With r2SCAN with HSE06 band edges, we obtain for Ca_{Mg} in cubic ordered Mg0.25Zn0.75Se (P-43m) (ordered alloy, under the most favorable growth conditions for the defect, Δμ_Ca = -2.92 eV and Δμ_Mg = -1.24 eV relative to the elemental phases) (remark: the defect may not keep this charge in a larger cell; not checked against measurements) a ΔEf(q = +1) with the Fermi energy at the VBM of 1.62 eV.
With HSE06 hybrid DFT, we obtain for interstitial Mg in InAl3As4 (P-43m) (an ordered alloy, with the pure elements as reservoirs) (remark: a lower state may be missing; the guest may have taken a host atom's site; not checked against measurements) a ΔEf(q = 0) with the Fermi energy at the VBM of 2.37 eV.
With r2SCAN with HSE06 band edges, we obtain for Fe on C's site in Si2CN4 (Aea2) (with chemical potentials relative to the elements of -0.31 eV for Fe and 0 eV for C) (remark: the host itself is unstable; the chemical potentials are unsure; not converged with the cell's size; not checked against measurements) a ΔEf(q = +1) with the Fermi energy at the VBM of 2.98 eV, a ΔEf(q = 0) with the Fermi energy at the VBM of 4.29 eV, a ΔEf(q = -1) with the Fermi energy at the VBM of 7.53 eV, a ΔEf(q = -2) with the Fermi energy at the VBM of 11.76 eV and a defect formation energy E^f for a mid-gap Fermi level of 4.29 eV.
Calculations on vanadium (V, which isn't a vacancy) on Pb's site in PbZrO3 (Pbam) (on the 4h site with 8 O neighbours at a mean 2.73 Å, in the growth that favours it most, with chemical potentials relative to the elements of -3.65 eV for V and 0 eV for Pb) with r2SCAN with HSE06 band edges (remark: not checked against measurements) yield a ΔEf(q = -3) with the Fermi energy at the VBM of 14.00 eV and a defect formation energy E^f for a mid-gap Fermi level of 2.19 eV.
With r2SCAN+rVV10 with HSE06 band edges + a hydrogenic model with r2SCAN's band mass, we obtain for Li on Bi's site in rhombohedral Bi2Se3 (R-3m) (in the growth that favours it most, with chemical potentials relative to the elements of -2.21 eV for Li and -1.09 eV for Bi) (remark: not checked against measurements) a ΔEf(q = 0) with the Fermi energy at the VBM of 1.19 eV and a ΔEf(q = -1) with the Fermi energy at the VBM of 1.19 eV.
Calculations on Co on Al's site in luzonite Ga3AlAs4 (P-43m) (an ordered alloy, in the growth that favours it most, with chemical potentials relative to the elements of -0.17 eV for Co and -0.91 eV for Al) with r2SCAN with HSE06 band edges (remark: not checked against measurements) yield a ΔEf(q = +2) with the Fermi energy at the VBM of 2.19 eV, a ΔEf(q = +1) with the Fermi energy at the VBM of 1.75 eV, a ΔEf(q = -1) with the Fermi energy at the VBM of 1.78 eV, a ΔEf(q = -2) with the Fermi energy at the VBM of 3.48 eV, a ΔEf(q = -3) with the Fermi energy at the VBM of 6.07 eV and a defect formation energy E^f for a mid-gap Fermi level of 0.95 eV.
With r2SCAN with HSE06 band edges, we obtain for Ni_{i} in cubic dysprosium oxide (optimal growth conditions for doping, Ni at 0 eV on a chemical-potential scale where the pure element is 0) (remark: a lower state may be missing; an unsure finite-size correction; the guest's 4f shell is frozen; not checked against measurements) a ΔEf(q = +4) with the Fermi energy at the VBM of -4.15 eV.
Calculations on Br_{O} in C-type scandium oxide (optimal growth conditions for doping, Br at -2.74 eV and O at -6.43 eV on a chemical-potential scale where the pure elements are 0) with r2SCAN with HSE06 band edges (remark: an unsure finite-size correction; not checked against measurements) yield a ΔEf(q = +5) with the Fermi energy at the VBM of -2.99 eV and a ΔEf(q = +4) with the Fermi energy at the VBM of -2.63 eV.
Calculations on K_{Pb} in B1 lead selenide (optimal growth conditions for doping, K at -1.97 eV and Pb at -1.05 eV on a chemical-potential scale where the pure elements are 0) with r2SCAN+rVV10 with HSE06 band edges + a hydrogenic model with r2SCAN's band mass (remark: not checked against measurements) yield a ΔEf(q = 0) with the Fermi energy at the VBM of -0.04 eV.
With r2SCAN with HSE06 band edges, we obtain for Re_{Zr} in ordered Hf0.5Zr0.5O2 (P21) (ordered alloy, under the most favorable growth conditions for the defect, Δμ_Re = 0 eV and Δμ_Zr = -6.31 eV relative to the elemental phases) (remark: not checked against measurements) a ΔEf(q = -3) with the Fermi energy at the VBM of 15.03 eV, a ΔEf(q = -4) with the Fermi energy at the VBM of 19.89 eV and a defect formation energy E^f for a mid-gap Fermi level of 1.21 eV.
Calculations on Au_{i} in yttrium aluminum garnet (YAG) (optimal growth conditions for doping, Au at 0 eV on a chemical-potential scale where the pure element is 0) with r2SCAN with HSE06 band edges (remark: a lower state may be missing; not checked against measurements) yield a ΔEf(q = +2) with the Fermi energy at the VBM of 1.73 eV, a ΔEf(q = +1) with the Fermi energy at the VBM of 3.32 eV, a ΔEf(q = 0) with the Fermi energy at the VBM of 8.62 eV, a ΔEf(q = -1) with the Fermi energy at the VBM of 12.25 eV and a defect formation energy E^f for a mid-gap Fermi level of 6.44 eV.
Calculations on P_{O} in rutile tin dioxide (optimal growth conditions for doping, P at -1.71 eV and O at -2.81 eV on a chemical-potential scale where the pure elements are 0) with r2SCAN with HSE06 band edges (remark: an unsure finite-size correction; not checked against measurements) yield a ΔEf(q = +7) with the Fermi energy at the VBM of -7.65 eV, a ΔEf(q = +6) with the Fermi energy at the VBM of -6.40 eV and a defect formation energy E^f for a mid-gap Fermi level of 1.05 eV.